Calculated properties

Bi2 Cu1 O6 Pt1 (P2₁/c) was studied in r2SCAN+U, where its EFG V_zz (Bi) equals -24.2 ×10²¹ V/m², its bismuth electric field gradient (EFG) asymmetry parameter equals 0.61, its magnitude of e²qQ/h at the Bi site equals 247 MHz, its highest Bi NQR frequency equals 39.9 MHz, its EFG V_zz (Cu) equals -13.4 ×10²¹ V/m² and its copper electric field gradient (EFG) asymmetry parameter equals 0.14.
Within r2SCAN+rVV10, Ir1 La4 Te3 (Cmmm) is found to have an ε_2^inter(0.5 eV) of 35, an ε_2^inter(0.75 eV) of 15, an ε_2^inter(1 eV) of 6.0, an ε_2^inter(1.25 eV) of 3.6, an ε_2^inter(1.5 eV) of 4.9 and an ε_2^inter(2 eV) of 3.9.
Within DFT-r2SCAN, Al2 O7 Ra1 Sb2 (R32) is found to have an EFG V_zz (Ra) of 0.44 ×10²¹ V/m², a radium electric field gradient (EFG) asymmetry parameter of 0.00, an EFG V_zz (Al) of -0.74 ×10²¹ V/m², an aluminum electric field gradient (EFG) asymmetry parameter of 0.00, a magnitude of e²qQ/h at the Al site of 2.62 MHz and a highest Al NQR frequency of 0.786 MHz.
Au1 F6 Rh1 (R3̄) was studied in DFT-r2SCAN, where its net magnetization equals 0.25 Bohr magnetons per atom.
C₁₀H₁₆N₂S₄ (P1̄) was studied in r2SCAN+rVV10, where its energy above hull (E_hull) equals 144 meV atom⁻¹, its crystal binding energy relative to isolated atoms equals 4.34 eV per atom and its ρ_calc equals 1.52 g cm⁻³.
Within DFT-r2SCAN, Mg1 Nb3 S6 (P6₃22) is found to have a PDOS(E_F) of niobium 4d orbitals per eV per atom of Nb of 0.89 and a PDOS(E_F) of sulfur 3p orbitals per eV per atom of S of 0.099.
Within DFT-r2SCAN, As5 Zn6 (R3̄c) is found to have an intraband plasma frequency of 2.68 eV, a v_F,rms of 3.62 ×10⁵ m/s, a ρλ of 27.6 ×10⁻¹⁶ Ω m², a minimum plasma energy ħω_p of 2.30 eV, a ħω_p (max) of 3.30 eV and an electrical resistivity times electron mean free path (ρ·λ) for transport along the best axis of 22.6 ×10⁻¹⁶ Ω m².
Within r2SCAN+rVV10 shifted to the HSE06 gap, C₁₄H₁₈CuMo₄N₁₀O₁₃ (P1̄) is found to have a refractive index at 589 nm in a direction 21° from the a axis of 1.85, an index of refraction at 589 nm for light polarized 30° from the c-axis of 2.00 and an index of refraction at 589 nm along a principal axis tilted 41° from b of 2.01.
Cl2 H6 Mn1 N2 (C2/m) was studied in r2SCAN+U+rVV10, where its d_NN(N–H) equals 1.02 Å, its d_NN(Mn–N) equals 2.19 Å and its d_NN(H–Cl) equals 2.47 Å.
Mg1 P3 Rh6 Si1 (P6̄m2) was studied in DFT-r2SCAN, where its elastic stiffness C11 equals 355 GPa, its elastic stiffness C12 equals 150 GPa, its elastic stiffness C13 equals 182 GPa, its elastic stiffness C33 equals 267 GPa and its elastic stiffness C44 equals 56.6 GPa.
Hf1 Hg1 Se2 (R3̄m) was studied in r2SCAN+rVV10, where its V/N equals 26.8 Å^3/atom.
Within DFT-r2SCAN, Ga2 La1 Zn6 (P4/mmm) is found to have a ΔH_f of -0.29 eV per atom.
Ag3 F10 Rb4 (I4/mmm) was studied in DFT-r2SCAN, where its number of electrons in occupied 4p states per Rb atom equals 6.0, its DOS-weighted average of E − E_F over occupied Rb 4p states equals -9.34 eV, its number of electrons in occupied 4d states per Ag atom equals 9.4, its DOS-weighted average of E − E_F over occupied Ag 4d states equals -2.90 eV, its number of electrons in occupied 2p states per F atom equals 5.7 and its DOS-weighted average of E − E_F over occupied F 2p states equals -3.60 eV.
Within DFT-r2SCAN, La2 Ni3 Si1 (P6₃/mmc) is found to have an average volume of lanthanum atoms by Bader partitioning of 19.9 Å3, an average volume of nickel atoms by Bader partitioning of 15.3 Å3 and an average volume of silicon atoms by Bader partitioning of 16.8 Å3.
Within DFT-r2SCAN, Ag1 Ir1 O4 (P1̄) is found to have an average partial charge on silver by Bader partitioning of 0.95 e, an average partial charge on iridium by Bader partitioning of 2.10 e and an average partial charge on oxygen by Bader partitioning of -0.76 e.
Ag1 Ni1 Y2 (P2₁/m) was studied in DFT-r2SCAN, where its hyperbolic spectral bandwidth Δ(ħω) equals 0.00 eV and its mean interband ε″ (800–2500 nm) equals 37.